Relaxed structures from a DFT study of these cases:
- B on C's site with added H near the interface of SiO2 on 4H-SiC(11-20)
- B on C's site near the interface of SiO2 on 4H-SiC(11-20)

They can include metastable forms and reference structures, such as a clean host or a free molecule. Learned potentials proposed many of the starting structures, and made any amorphous part.

A periodic cell (BC79H5O57Si106, charge +1, net moment 1 μB), relaxed in HSE06:
248
Lattice="10.6618 0 0 0 10.0772 0 0.455 0.5969 26.1351" pbc="T T T"
C 8.119 2.127 0.528
Si 2.821 0.167 0.61
C 2.844 2.088 0.583
C 4.572 7.09 0.643
C 6.435 9.535 0.624
Si 8.138 0.227 0.719
Si 4.591 5.2 0.707
C 10.075 7.235 0.741
Si 6.365 7.636 0.659
C 1.1 9.527 0.741
Si 1.044 2.651 0.77
Si 6.35 2.744 0.765
C 0.959 4.546 0.778
C 6.357 4.613 0.819
Si 9.946 5.367 0.781
Si 1.198 7.684 0.885
Si 9.045 2.745 2.127
Si 0.152 0.189 2.211
Si 5.475 0.164 2.155
Si 3.722 2.683 2.172
C 3.711 4.567 2.233
C 7.3 7.124 2.215
Si 3.747 7.729 2.231
Si 9.075 7.788 2.225
C 3.701 9.632 2.179
C 9.043 9.675 2.226
C 0.143 2.073 2.263
C 5.484 2.052 2.253
C 9.053 4.636 2.265
Si 1.939 5.179 2.279
Si 7.277 5.242 2.3
C 2.013 7.048 2.367
Si 2.83 0.187 3.721
Si 8.158 0.215 3.744
C 2.821 2.079 3.729
C 8.161 2.107 3.712
Si 6.412 7.751 3.747
C 1.059 9.628 3.75
C 6.389 9.635 3.713
Si 1.041 2.7 3.782
Si 6.38 2.701 3.766
C 1.047 4.581 3.813
C 6.379 4.591 3.806
Si 4.609 5.219 3.764
Si 9.942 5.232 3.793
C 4.646 7.117 3.757
C 9.949 7.133 3.774
Si 1.068 7.739 3.809
Si 0.168 0.19 5.285
Si 5.499 0.19 5.255
C 0.16 2.08 5.317
C 5.495 2.082 5.301
Si 3.718 2.707 5.268
Si 9.05 2.715 5.272
C 3.721 4.597 5.307
C 9.053 4.601 5.322
Si 1.948 5.226 5.324
Si 7.278 5.23 5.316
C 1.96 7.121 5.338
C 7.292 7.124 5.293
Si 3.735 7.747 5.278
Si 9.061 7.756 5.295
C 3.725 9.635 5.258
C 9.051 9.646 5.282
Si 2.838 0.195 6.784
Si 8.168 0.197 6.809
C 2.831 2.09 6.814
C 8.162 2.09 6.822
Si 1.054 2.712 6.843
Si 6.386 2.711 6.828
Si 4.618 5.233 6.833
Si 9.948 5.233 6.842
C 4.628 7.126 6.815
C 9.957 7.128 6.836
Si 1.068 7.754 6.849
Si 6.402 7.753 6.812
C 1.062 9.642 6.827
C 6.395 9.64 6.799
C 1.06 4.6 6.865
C 6.389 4.6 6.853
Si 5.508 0.198 8.324
Si 3.722 2.725 8.34
Si 3.736 7.757 8.327
C 3.732 9.646 8.31
C 9.063 9.642 8.347
Si 0.171 0.199 8.358
C 0.164 2.093 8.392
C 5.496 2.092 8.371
Si 9.052 2.715 8.359
C 3.729 4.609 8.385
C 9.059 4.603 8.379
Si 1.951 5.234 8.39
Si 7.286 5.234 8.37
C 1.965 7.13 8.393
C 7.298 7.127 8.353
Si 9.072 7.756 8.356
Si 2.829 0.233 9.806
C 2.82 2.119 9.869
C 8.163 2.09 9.905
Si 1.045 2.723 9.931
Si 6.389 2.716 9.9
C 1.063 4.611 9.942
C 6.394 4.604 9.918
Si 4.626 5.231 9.913
Si 9.949 5.235 9.905
C 4.644 7.12 9.866
C 9.971 7.128 9.899
Si 1.078 7.764 9.916
Si 6.419 7.758 9.87
C 6.409 9.643 9.859
C 1.073 9.652 9.897
Si 8.187 10.273 9.875
Si 3.716 7.847 11.279
C 3.724 9.699 11.286
C 5.487 2.098 11.443
Si 3.703 2.668 11.419
Si 9.048 2.718 11.436
C 9.059 4.602 11.442
Si 7.279 5.229 11.443
C 7.32 7.121 11.408
Si 9.112 7.755 11.429
C 9.097 9.642 11.402
Si 0.2 10.267 11.449
Si 5.515 10.292 11.366
C 10.819 2.092 11.501
C 3.725 4.606 11.483
Si 1.95 5.234 11.482
C 1.983 7.13 11.49
C 2.782 1.971 12.899
Si 6.521 7.86 12.896
C 6.481 9.715 12.865
Si 2.853 10.145 12.879
Si 8.212 10.28 12.915
C 8.136 2.092 12.972
Si 6.357 2.663 13.011
C 1.112 4.612 13.048
C 6.365 4.604 13.014
Si 9.973 5.23 12.961
C 9.991 7.112 12.975
C 1.07 9.605 13.011
Si 1.057 2.701 13.06
Si 4.555 4.948 13.095
Si 1.121 7.734 13.081
B 4.509 7.788 13.133
H 4.231 6.609 13.604
C 4.026 9.112 13.978
Si 3.572 2.484 14.449
Si 9.017 2.735 14.439
C 9.038 9.558 14.413
Si 5.54 10.132 14.416
C 5.359 1.962 14.521
C 9.041 4.614 14.466
Si 7.288 5.294 14.496
C 7.269 7.156 14.477
Si 9.046 7.702 14.477
Si 10.756 10.201 14.519
C 10.76 2.026 14.603
C 3.7 4.39 14.643
Si 1.974 5.29 14.632
C 1.966 7.163 14.711
Si 3.524 8.05 15.329
H 8.537 9.95 15.306
H 2.895 1.907 15.63
O 6.212 9.443 15.745
O 5.494 2.587 15.83
O 0.935 4.951 15.829
O 6.421 4.95 15.836
O 9.733 6.919 15.798
O 8.478 2.322 15.945
Si 10.008 5.289 15.916
O 4.821 7.227 15.902
O 0.527 9.463 15.91
O 0.351 2.399 15.998
Si 5.008 4.173 16.017
Si 6.35 7.813 15.985
Si 1.339 8.11 16.276
O 2.825 8.753 16.6
Si 9.696 2.781 16.949
O 9.571 4.404 17.205
O 4.334 4.49 17.422
O 7.069 7.506 17.398
O 0.972 7.286 17.612
O 9.708 2.06 18.355
Si 7.066 8.099 18.929
Si 4.419 4.268 19.021
O 5.607 8.794 19.026
Si 1.395 7.707 19.13
O 8.399 9.018 19.057
O 2.98 7.998 19.225
O 3.935 2.787 19.346
O 5.961 4.429 19.441
O 0.429 8.964 19.443
O 3.659 10.39 19.571
O 3.489 5.323 19.784
Si 4.186 8.907 19.79
Si 9.262 2.175 19.909
O 7.716 2.578 20.006
Si 9.643 9.289 20.079
O 1.157 6.478 20.152
O 7.2 7.077 20.159
Si 3.251 1.673 20.266
O 1.659 1.91 20.298
O 9.529 0.737 20.545
Si 6.802 3.736 20.639
O 10.149 3.218 20.753
Si 2.348 5.654 20.887
O 7.693 4.863 21.347
O 4.427 8.57 21.35
Si 0.95 2.905 21.354
O 9.586 8.443 21.431
O 1.744 4.298 21.48
Si 7.155 6.353 21.607
O 5.787 3.183 21.736
O 3.706 1.696 21.811
O 5.631 6.369 22.148
O 3.009 6.491 22.101
Si 4.359 7.335 22.387
Si 4.976 2.169 22.669
O 0.972 2.233 22.834
O 8.072 6.978 22.78
Si 8.929 8.341 22.886
O 5.885 0.906 23.023
O 7.936 9.552 23.221
O 8.07 2.029 23.947
O 4.401 7.908 23.891
Si 7.173 0.677 23.963
O 4.524 2.902 24.022
O 10.119 8.276 23.985
O 10.049 3.764 24.066
Si 0.856 3.11 24.186
O 2.22 3.999 24.355
O 7.609 4.564 24.454
Si 8.651 3.303 24.757
Si 3.647 3.668 25.119
Si 3.974 8.361 25.368
Si 10.318 8.99 25.412
O 6.479 10.512 25.43
O 4.332 5.093 25.532
Si 7.795 5.801 25.512
O 7.477 7.423 25.477
O 0.987 9.959 25.535
O 3.884 9.996 25.474
O 9.171 10.126 25.541
O 0.764 2.452 25.665
H 6.026 2.913 25.736
O 9.402 5.657 25.686
O 2.493 7.75 25.707
H 1.938 5.538 26.04

A periodic cell (BC79H5O57Si106), relaxed in HSE06:
248
Lattice="10.6618 0 0 0 10.0772 0 0.455 0.5969 26.1351" pbc="T T T"
C 8.112 2.128 0.529
Si 2.814 0.167 0.614
C 2.837 2.089 0.584
C 4.565 7.09 0.644
C 6.429 9.536 0.625
Si 8.131 0.227 0.723
Si 4.584 5.2 0.711
C 10.067 7.236 0.742
Si 6.358 7.636 0.664
C 1.093 9.528 0.743
Si 1.037 2.651 0.772
Si 6.342 2.744 0.769
C 0.952 4.547 0.778
C 6.351 4.614 0.82
Si 9.939 5.368 0.786
Si 1.191 7.685 0.887
Si 9.037 2.746 2.133
Si 0.145 0.189 2.215
Si 5.467 0.164 2.16
Si 3.714 2.683 2.177
C 3.703 4.567 2.233
C 7.292 7.125 2.216
Si 3.739 7.729 2.235
Si 9.067 7.789 2.23
C 3.693 9.632 2.179
C 9.036 9.675 2.226
C 0.135 2.073 2.262
C 5.477 2.053 2.254
C 9.046 4.637 2.266
Si 1.932 5.179 2.283
Si 7.269 5.242 2.306
C 2.005 7.048 2.366
Si 2.822 0.186 3.726
Si 8.15 0.214 3.749
C 2.813 2.079 3.728
C 8.153 2.107 3.712
C 1.051 9.628 3.749
C 6.381 9.635 3.714
Si 1.033 2.699 3.787
Si 6.372 2.701 3.772
C 1.039 4.581 3.812
C 6.371 4.591 3.807
Si 4.601 5.219 3.77
Si 9.934 5.232 3.798
C 4.637 7.118 3.756
C 9.941 7.133 3.773
Si 1.06 7.739 3.813
Si 6.403 7.751 3.754
Si 0.159 0.189 5.29
Si 5.49 0.188 5.263
C 0.152 2.08 5.316
C 5.487 2.081 5.302
Si 3.71 2.707 5.274
Si 9.042 2.715 5.279
C 3.713 4.596 5.306
C 9.044 4.601 5.321
Si 1.94 5.226 5.328
Si 7.269 5.23 5.324
C 1.95 7.12 5.334
C 7.282 7.124 5.294
Si 3.726 7.746 5.285
Si 9.052 7.755 5.301
C 3.716 9.635 5.257
C 9.042 9.646 5.281
Si 2.831 0.193 6.791
Si 8.159 0.196 6.816
C 2.823 2.089 6.812
C 8.153 2.09 6.821
Si 1.046 2.711 6.847
Si 6.378 2.711 6.836
Si 4.609 5.235 6.839
Si 9.94 5.233 6.847
C 4.616 7.126 6.813
C 9.946 7.128 6.833
Si 6.389 7.751 6.823
C 1.053 9.641 6.824
C 6.386 9.639 6.8
C 1.052 4.599 6.861
C 6.381 4.599 6.853
Si 1.06 7.752 6.854
Si 5.499 0.193 8.336
Si 3.715 2.725 8.347
Si 3.729 7.753 8.343
C 3.724 9.645 8.308
C 9.053 9.642 8.345
Si 0.162 0.196 8.363
C 0.157 2.091 8.389
C 5.49 2.09 8.373
Si 9.044 2.713 8.365
C 3.723 4.608 8.382
C 9.05 4.601 8.377
Si 1.945 5.235 8.393
Si 7.276 5.235 8.379
C 1.953 7.129 8.385
C 7.281 7.127 8.358
Si 9.054 7.753 8.361
Si 2.825 0.23 9.815
C 2.815 2.119 9.866
C 8.158 2.088 9.905
Si 1.042 2.722 9.931
Si 6.383 2.713 9.911
C 1.056 4.606 9.934
C 6.39 4.602 9.921
Si 4.62 5.24 9.919
Si 9.944 5.238 9.905
C 4.626 7.122 9.866
C 9.953 7.128 9.886
Si 1.059 7.756 9.916
Si 6.402 7.75 9.895
C 1.064 9.65 9.889
C 6.402 9.639 9.864
Si 8.178 10.268 9.883
Si 3.694 7.82 11.337
C 3.713 9.694 11.277
C 5.486 2.093 11.448
Si 3.703 2.674 11.421
Si 9.049 2.717 11.439
C 9.06 4.6 11.44
Si 7.28 5.236 11.449
C 7.324 7.122 11.421
Si 9.1 7.75 11.43
C 9.098 9.641 11.4
Si 0.198 10.262 11.447
Si 5.507 10.274 11.385
C 10.819 2.089 11.497
C 3.725 4.608 11.482
Si 1.947 5.242 11.473
C 1.939 7.128 11.451
C 2.783 1.97 12.894
Si 6.493 7.828 12.947
C 6.497 9.708 12.872
Si 2.864 10.135 12.876
Si 8.212 10.275 12.919
C 8.143 2.093 12.972
Si 6.36 2.668 13.015
C 1.116 4.608 13.039
C 6.375 4.607 13.018
Si 9.98 5.232 12.956
C 9.995 7.11 12.971
C 1.073 9.603 13
Si 1.065 2.699 13.055
Si 4.566 5.002 13.089
Si 1.125 7.729 13.055
B 4.561 7.723 13.065
H 4.224 6.572 13.584
C 4.041 9.126 13.961
Si 3.582 2.483 14.437
Si 9.027 2.734 14.433
C 9.057 9.558 14.414
Si 5.546 10.122 14.411
C 5.366 1.958 14.521
C 9.059 4.612 14.467
Si 7.307 5.299 14.501
C 7.327 7.152 14.507
Si 9.07 7.699 14.482
Si 10.772 10.196 14.51
C 10.768 2.021 14.599
C 3.712 4.387 14.631
Si 1.994 5.285 14.615
C 1.985 7.156 14.684
Si 3.555 8.045 15.286
H 8.553 9.946 15.306
H 2.902 1.909 15.619
O 6.232 9.44 15.747
O 5.495 2.584 15.835
O 0.965 4.941 15.824
O 6.436 4.939 15.838
O 9.798 6.922 15.796
O 8.487 2.329 15.945
Si 10.041 5.289 15.905
O 4.845 7.22 15.888
O 0.56 9.459 15.9
O 0.362 2.393 15.999
Si 5.015 4.174 15.999
Si 6.372 7.809 15.971
Si 1.367 8.095 16.245
O 2.855 8.72 16.582
Si 9.708 2.788 16.938
O 9.6 4.41 17.203
O 4.349 4.491 17.417
O 7.066 7.509 17.41
O 0.997 7.289 17.601
O 9.705 2.071 18.352
Si 7.077 8.11 18.925
Si 4.434 4.265 19.007
Si 1.417 7.708 19.11
O 5.629 8.828 19.05
O 8.417 9.019 19.061
O 3.005 7.987 19.229
O 3.96 2.781 19.342
O 5.972 4.428 19.445
O 0.453 8.964 19.447
O 3.641 10.386 19.577
O 3.502 5.308 19.788
Si 4.197 8.914 19.791
Si 9.27 2.178 19.903
O 7.721 2.571 20.029
O 1.172 6.48 20.138
Si 9.665 9.293 20.074
O 7.205 7.087 20.161
Si 3.257 1.68 20.26
O 1.667 1.933 20.293
O 9.553 0.743 20.539
Si 6.807 3.738 20.645
O 10.15 3.226 20.752
Si 2.358 5.658 20.878
Si 0.951 2.919 21.351
O 7.697 4.87 21.351
O 9.6 8.454 21.433
O 4.432 8.582 21.356
O 1.741 4.313 21.488
Si 7.159 6.361 21.603
O 5.792 3.195 21.748
O 3.71 1.703 21.807
O 3.016 6.496 22.094
O 5.637 6.379 22.152
Si 4.363 7.343 22.386
Si 4.976 2.176 22.67
O 0.972 2.242 22.831
O 8.078 6.985 22.776
Si 8.933 8.349 22.882
O 5.884 0.911 23.024
O 7.937 9.558 23.218
O 8.068 2.032 23.949
O 4.396 7.911 23.893
Si 7.172 0.679 23.965
O 4.516 2.902 24.025
O 10.117 8.282 23.987
O 10.044 3.766 24.067
Si 0.853 3.114 24.186
O 2.216 4.004 24.355
O 7.605 4.567 24.455
Si 8.647 3.306 24.763
Si 3.641 3.669 25.123
Si 3.968 8.362 25.371
Si 10.312 8.993 25.417
O 6.475 10.512 25.428
O 4.327 5.094 25.532
Si 7.789 5.802 25.516
O 7.469 7.423 25.478
O 0.979 9.962 25.536
O 3.877 9.997 25.475
O 9.162 10.128 25.541
O 0.76 2.455 25.663
H 6.022 2.916 25.737
O 9.396 5.659 25.688
O 2.485 7.754 25.705
H 1.93 5.538 26.04

A periodic cell (BC79H5O57Si106, charge -1, net moment 1 μB), relaxed in HSE06:
248
Lattice="10.6618 0 0 0 10.0772 0 0.455 0.5969 26.1351" pbc="T T T"
C 8.11 2.12 0.53
Si 2.813 0.158 0.617
C 2.836 2.08 0.58
C 4.563 7.082 0.645
C 6.426 9.528 0.628
Si 8.128 0.218 0.728
Si 4.582 5.192 0.714
C 10.066 7.227 0.744
Si 6.356 7.627 0.668
C 1.092 9.519 0.745
Si 1.034 2.642 0.77
Si 6.339 2.736 0.772
C 0.949 4.538 0.777
C 6.348 4.606 0.821
Si 9.936 5.359 0.79
Si 1.19 7.676 0.891
Si 9.034 2.736 2.137
Si 0.143 0.178 2.219
Si 5.465 0.154 2.166
Si 3.711 2.674 2.178
C 3.701 4.558 2.232
C 7.289 7.115 2.218
Si 3.737 7.719 2.241
Si 9.065 7.779 2.236
C 3.691 9.622 2.18
C 9.033 9.665 2.228
C 5.474 2.043 2.252
C 0.133 2.062 2.258
C 9.043 4.627 2.266
Si 1.929 5.168 2.285
Si 7.266 5.233 2.31
C 2.003 7.038 2.367
Si 2.82 0.175 3.731
C 2.81 2.067 3.724
C 8.15 2.096 3.71
C 1.048 9.617 3.749
C 6.378 9.624 3.715
Si 8.147 0.203 3.755
Si 1.03 2.688 3.788
Si 6.369 2.69 3.776
C 1.036 4.57 3.81
C 6.368 4.58 3.806
Si 4.598 5.208 3.774
Si 9.931 5.221 3.802
C 4.634 7.107 3.76
C 9.938 7.122 3.774
Si 1.058 7.728 3.819
Si 6.4 7.74 3.762
Si 0.156 0.177 5.296
Si 5.487 0.176 5.271
C 0.148 2.068 5.311
C 5.483 2.07 5.299
Si 3.706 2.695 5.276
Si 9.038 2.703 5.283
C 3.71 4.585 5.302
C 9.041 4.59 5.318
Si 1.937 5.213 5.332
Si 7.266 5.218 5.329
C 1.947 7.108 5.336
C 7.278 7.113 5.297
Si 3.724 7.734 5.298
Si 9.048 7.743 5.309
C 3.713 9.622 5.258
C 9.039 9.634 5.281
Si 2.828 0.178 6.799
Si 8.154 0.183 6.822
C 2.82 2.074 6.805
C 8.149 2.077 6.817
Si 1.043 2.697 6.85
Si 6.373 2.699 6.84
Si 4.605 5.221 6.842
C 4.612 7.112 6.824
C 9.941 7.116 6.835
Si 6.384 7.739 6.834
C 1.05 9.627 6.823
C 6.382 9.627 6.801
C 1.048 4.586 6.856
C 6.378 4.587 6.851
Si 9.936 5.221 6.851
Si 1.057 7.739 6.863
Si 3.71 2.709 8.348
C 3.723 9.625 8.308
C 9.047 9.629 8.344
Si 5.495 10.257 8.347
C 0.151 2.077 8.381
C 5.487 2.077 8.368
Si 9.041 2.702 8.367
C 3.72 4.594 8.369
C 9.045 4.589 8.372
Si 1.944 5.221 8.395
Si 7.271 5.223 8.386
C 1.948 7.115 8.387
C 7.273 7.115 8.364
Si 3.725 7.737 8.372
Si 9.047 7.741 8.371
Si 0.158 10.259 8.368
C 2.806 2.085 9.845
Si 2.821 10.285 9.819
C 8.156 2.077 9.9
Si 1.045 2.708 9.927
Si 6.379 2.704 9.916
C 1.052 4.593 9.922
C 6.388 4.592 9.918
Si 4.609 5.221 9.923
Si 9.943 5.226 9.905
C 4.614 7.11 9.903
C 9.943 7.115 9.889
Si 1.055 7.739 9.927
Si 6.388 7.738 9.914
C 1.058 9.631 9.886
C 6.397 9.627 9.867
Si 8.171 10.257 9.889
C 3.706 9.69 11.285
C 5.488 2.081 11.44
Si 3.7 2.661 11.4
Si 9.052 2.709 11.438
C 3.707 4.537 11.421
C 9.063 4.593 11.43
C 7.298 7.118 11.44
Si 9.081 7.741 11.438
Si 3.693 7.809 11.412
C 9.096 9.63 11.395
Si 5.502 10.268 11.397
Si 10.858 10.255 11.447
C 10.82 2.083 11.487
Si 1.96 5.225 11.463
Si 7.278 5.227 11.458
C 1.936 7.113 11.454
C 2.78 1.991 12.878
Si 9.984 5.23 12.948
C 6.5 9.721 12.88
Si 2.862 10.173 12.886
Si 8.216 10.267 12.919
C 8.159 2.074 12.964
Si 1.071 2.707 13.046
Si 6.374 2.673 13.007
C 1.117 4.611 13.027
C 6.413 4.56 13.003
Si 4.591 5.012 13.008
C 9.989 7.109 12.965
Si 6.442 7.84 12.971
C 1.075 9.606 12.992
Si 1.12 7.73 13.053
B 4.503 7.822 13.186
H 4.17 6.855 13.835
C 4.019 9.268 14.012
Si 3.596 2.512 14.414
Si 9.032 2.733 14.42
C 9.067 9.553 14.412
Si 5.552 10.174 14.425
C 5.387 1.996 14.519
C 9.064 4.61 14.458
Si 7.304 5.303 14.477
C 7.322 7.158 14.502
Si 9.064 7.697 14.476
Si 10.78 10.197 14.505
C 10.774 2.023 14.589
C 3.721 4.411 14.601
Si 2.015 5.303 14.594
C 1.962 7.178 14.679
Si 3.575 8.048 15.24
H 8.557 9.943 15.3
H 2.917 1.912 15.587
O 6.267 9.47 15.74
O 5.514 2.628 15.829
O 0.977 4.952 15.804
O 6.437 4.973 15.828
O 9.785 6.918 15.793
O 8.498 2.329 15.94
Si 10.051 5.292 15.886
O 0.574 9.479 15.903
O 0.375 2.397 15.989
Si 5.012 4.212 15.963
O 4.857 7.277 15.96
Si 6.382 7.836 15.967
Si 1.381 8.106 16.231
O 2.868 8.688 16.579
Si 9.723 2.794 16.92
O 9.62 4.413 17.195
O 4.354 4.516 17.399
O 7.103 7.544 17.406
O 0.98 7.314 17.6
O 9.718 2.079 18.343
Si 7.093 8.13 18.915
Si 4.438 4.285 18.979
Si 1.416 7.725 19.096
O 5.64 8.835 19.061
O 8.421 9.055 19.08
O 3.004 8.002 19.24
O 3.964 2.803 19.334
O 5.972 4.443 19.444
O 0.464 8.985 19.462
O 3.657 10.403 19.569
O 3.508 5.324 19.774
Si 4.202 8.926 19.784
Si 9.282 2.197 19.887
O 7.731 2.586 20.018
O 1.174 6.495 20.131
Si 9.676 9.32 20.08
Si 3.265 1.697 20.244
O 7.228 7.1 20.152
O 1.674 1.947 20.284
O 9.57 0.77 20.547
Si 6.812 3.747 20.633
O 10.159 3.25 20.738
Si 2.364 5.675 20.86
Si 0.959 2.937 21.337
O 7.698 4.878 21.346
O 9.608 8.481 21.442
O 4.431 8.603 21.357
O 1.753 4.328 21.478
Si 7.167 6.373 21.588
O 5.81 3.194 21.747
O 3.715 1.718 21.796
O 5.645 6.399 22.14
O 3.023 6.506 22.084
Si 4.366 7.356 22.376
Si 4.98 2.182 22.662
O 0.973 2.257 22.817
O 8.088 6.987 22.767
Si 8.934 8.353 22.881
O 5.879 0.913 23.027
O 7.929 9.553 23.226
O 4.395 7.908 23.892
Si 7.165 0.677 23.969
O 8.066 2.027 23.951
O 4.517 2.907 24.017
O 10.114 8.279 23.991
O 10.041 3.762 24.069
Si 0.853 3.115 24.179
O 2.216 4.004 24.354
O 7.604 4.561 24.456
Si 8.645 3.3 24.767
Si 3.64 3.664 25.121
Si 3.967 8.354 25.372
Si 10.309 8.985 25.423
O 6.472 10.508 25.432
O 4.327 5.089 25.532
Si 7.786 5.795 25.519
O 7.466 7.416 25.479
O 0.977 9.954 25.538
O 3.874 9.989 25.476
O 9.16 10.121 25.545
O 0.763 2.448 25.653
H 6.021 2.913 25.736
O 9.394 5.653 25.689
O 2.483 7.746 25.705
H 1.927 5.531 26.04

A periodic cell (BC79H5O57Si106, charge -2), relaxed in HSE06:
248
Lattice="10.6618 0 0 0 10.0772 0 0.455 0.5969 26.1351" pbc="T T T"
C 8.102 2.114 0.542
Si 2.799 0.148 0.636
C 2.824 2.073 0.593
C 6.414 9.518 0.626
Si 8.115 0.208 0.738
Si 4.57 5.186 0.74
C 4.548 7.074 0.666
Si 6.341 7.619 0.681
Si 1.021 2.632 0.78
Si 6.328 2.725 0.788
C 0.932 4.529 0.79
C 6.335 4.595 0.837
Si 9.92 5.35 0.808
C 10.049 7.22 0.752
C 1.077 9.512 0.759
Si 1.173 7.668 0.905
Si 5.447 0.144 2.176
Si 0.125 0.167 2.237
Si 3.694 2.663 2.198
Si 9.018 2.725 2.156
C 3.682 4.547 2.247
C 7.271 7.105 2.229
C 3.672 9.613 2.199
C 9.014 9.655 2.24
C 5.458 2.032 2.265
C 0.116 2.051 2.265
C 9.025 4.617 2.28
Si 1.909 5.157 2.303
Si 7.249 5.221 2.329
Si 3.718 7.709 2.26
Si 9.046 7.768 2.25
C 1.983 7.027 2.378
C 2.789 2.055 3.738
C 8.129 2.084 3.723
C 6.354 9.612 3.727
Si 2.798 0.163 3.758
Si 8.124 0.191 3.774
Si 1.009 2.676 3.805
Si 6.347 2.678 3.796
C 1.015 4.557 3.821
C 6.346 4.568 3.819
Si 4.575 5.195 3.794
Si 9.91 5.209 3.822
C 4.612 7.095 3.771
C 9.915 7.111 3.785
Si 1.035 7.715 3.835
Si 6.378 7.728 3.778
C 1.025 9.605 3.765
Si 0.13 0.164 5.319
Si 5.46 0.162 5.296
C 0.123 2.054 5.322
C 5.458 2.055 5.314
Si 3.68 2.679 5.301
Si 9.013 2.689 5.304
C 3.685 4.569 5.313
C 9.016 4.576 5.331
C 1.921 7.094 5.343
C 7.254 7.1 5.308
Si 3.698 7.719 5.312
Si 9.023 7.729 5.327
C 3.686 9.608 5.286
C 9.011 9.62 5.299
Si 1.911 5.198 5.352
Si 7.24 5.203 5.351
Si 2.795 0.163 6.843
Si 8.123 0.168 6.85
C 2.789 2.056 6.823
C 8.12 2.062 6.831
C 4.585 7.095 6.821
C 9.913 7.101 6.845
C 1.017 9.611 6.843
C 6.348 9.611 6.826
Si 1.013 2.684 6.871
Si 6.344 2.683 6.866
C 1.021 4.571 6.867
C 6.35 4.571 6.864
Si 4.575 5.202 6.862
Si 9.91 5.204 6.873
Si 1.028 7.721 6.877
Si 6.356 7.721 6.852
C 5.453 2.057 8.386
C 10.782 2.063 8.395
Si 3.675 2.684 8.379
Si 9.01 2.687 8.392
C 3.686 4.569 8.373
C 9.018 4.573 8.385
Si 1.912 5.199 8.425
Si 7.244 5.205 8.409
C 1.921 7.096 8.383
C 7.247 7.098 8.371
Si 3.695 7.715 8.372
Si 9.019 7.722 8.392
C 3.682 9.605 8.362
C 9.01 9.613 8.37
Si 5.455 10.238 8.387
Si 10.786 10.247 8.396
C 2.775 2.045 9.877
C 8.113 2.057 9.913
Si 6.337 2.686 9.945
C 1.037 4.581 9.948
C 6.354 4.573 9.925
Si 4.575 5.195 9.934
Si 9.929 5.203 9.929
C 4.584 7.089 9.862
C 9.924 7.098 9.894
Si 1.026 7.721 9.926
Si 6.356 7.711 9.929
C 1.008 9.613 9.913
C 6.343 9.606 9.909
Si 2.783 10.242 9.912
Si 8.117 10.239 9.921
Si 1.014 2.702 9.953
Si 3.666 2.658 11.42
C 3.704 4.497 11.413
C 9.013 4.573 11.43
C 1.898 7.116 11.433
C 7.313 7.101 11.422
Si 3.69 7.72 11.424
Si 9.06 7.722 11.447
C 3.667 9.623 11.428
C 9.011 9.613 11.437
C 5.448 2.051 11.469
C 10.767 2.061 11.484
Si 9.004 2.69 11.457
Si 7.237 5.204 11.479
Si 5.439 10.241 11.46
Si 10.782 10.25 11.464
Si 1.973 5.224 11.57
C 2.728 2.022 12.899
Si 9.926 5.211 12.949
B 4.68 7.037 12.89
C 8.101 2.044 12.985
Si 1.002 2.705 13.044
Si 6.338 2.684 13.032
C 6.38 4.541 13.015
C 0.988 4.551 13.012
Si 4.529 5.138 13.017
C 9.954 7.101 12.985
Si 1.081 7.745 13.016
Si 6.415 7.758 12.956
C 0.993 9.623 13.001
C 6.331 9.657 12.98
Si 2.77 10.223 12.989
Si 8.093 10.231 12.975
H 2.823 5.818 13.055
Si 3.568 2.561 14.435
Si 8.982 2.744 14.43
Si 2.05 5.355 14.435
Si 3.86 7.699 14.418
C 8.993 9.548 14.447
C 9.026 4.617 14.473
Si 7.267 5.301 14.483
C 7.287 7.162 14.52
Si 9.035 7.69 14.517
C 3.707 9.551 14.518
Si 10.689 10.221 14.502
C 5.374 2.027 14.56
C 10.717 2.031 14.58
C 3.733 4.415 14.618
C 2.043 7.269 14.569
Si 5.45 10.22 14.568
H 8.491 9.924 15.345
H 2.891 1.98 15.611
O 1.011 5.067 15.721
O 9.745 6.931 15.836
O 4.738 7.332 15.825
O 6.23 9.482 15.822
O 3.024 9.56 15.815
O 5.53 2.663 15.862
O 6.413 5.015 15.855
Si 10.088 5.325 15.853
O 0.534 9.516 15.886
O 0.361 2.427 15.966
O 8.479 2.361 15.969
Si 4.993 4.237 15.961
Si 6.288 7.832 15.959
Si 1.767 8.462 15.951
Si 9.728 2.84 16.906
O 9.684 4.452 17.189
O 4.383 4.554 17.427
O 6.947 7.529 17.439
O 1.662 7.688 17.371
O 9.712 2.118 18.33
Si 7.165 8.15 18.909
Si 4.564 4.266 18.975
Si 1.73 7.823 18.953
O 8.606 8.905 19.006
O 5.857 9.08 19.185
O 4.094 2.777 19.323
O 3.31 8.019 19.277
O 6.113 4.377 19.406
O 0.642 8.947 19.402
O 3.667 10.418 19.663
O 1.385 6.499 19.839
Si 9.332 2.155 19.882
O 3.701 5.272 19.878
Si 4.404 9.028 19.876
Si 9.839 9.249 20.011
O 7.782 2.497 20.139
O 7.204 7.109 20.148
Si 3.325 1.756 20.264
O 1.747 2.065 20.261
O 9.695 0.708 20.455
O 10.177 3.235 20.735
Si 6.888 3.723 20.658
Si 2.454 5.725 20.779
Si 0.995 3.025 21.315
O 7.749 4.891 21.349
O 1.718 4.456 21.442
O 9.733 8.465 21.415
O 4.606 8.673 21.443
Si 7.184 6.378 21.581
O 3.741 1.794 21.824
O 5.85 3.244 21.78
O 3.036 6.624 22.003
O 5.67 6.383 22.169
Si 4.415 7.381 22.388
Si 5.021 2.223 22.686
O 8.118 7.029 22.729
O 1.016 2.331 22.791
Si 8.992 8.377 22.831
O 5.912 0.939 23.025
O 7.992 9.591 23.166
O 4.394 7.881 23.922
Si 7.201 0.674 23.958
O 8.091 2.03 23.965
O 4.542 2.919 24.05
O 10.13 8.288 23.986
O 10.045 3.775 24.079
Si 0.865 3.142 24.177
O 2.23 4.024 24.364
O 7.6 4.558 24.466
Si 8.653 3.306 24.785
Si 3.643 3.665 25.144
Si 3.957 8.342 25.394
Si 10.299 8.977 25.43
O 6.484 10.478 25.411
Si 7.769 5.788 25.537
O 7.446 7.407 25.486
O 3.867 9.979 25.495
O 9.145 10.11 25.55
O 0.771 2.45 25.64
O 4.321 5.091 25.552
O 0.961 9.952 25.552
H 6.018 2.897 25.75
O 9.378 5.645 25.706
O 2.467 7.742 25.716
H 1.91 5.527 26.055
